formula & system & theory & remark & insertion energy relative to bulk Ti [eV] \\
\hline
an extra Ti atom in amorphous Hf41Si11N48 & relaxed from the largest voids, mean over sites & RPBE on r2SCAN geometries & not checked against measurements; a learned potential made the glass & 0.03 \\